formula, system, functional, remark, product complex (PC) electronic energy relative to infinitely separated reactants [kJ mol⁻¹]
H3PO4-assisted hydrolysis of the Si-O bond of Si(CH2CH2CF3)(OH)2-OSiH3 in water (cluster model of a low-k film or silane monolayer), "3 added explicit waters, c(etchant) = 1 mol/L, along the associative path", ωB97M-V/SMD//B3LYP-D4, this method missed its lab check, -25.4